DFT results

We ran r2SCAN meta-GGA on Li2VTeO6 in Pnn2 and found that its nearest neighbours (V–O) is 1.91 Å, its nearest neighbours (Te–O) is 1.92 Å and its nearest neighbours (Li–O) is 1.93 Å.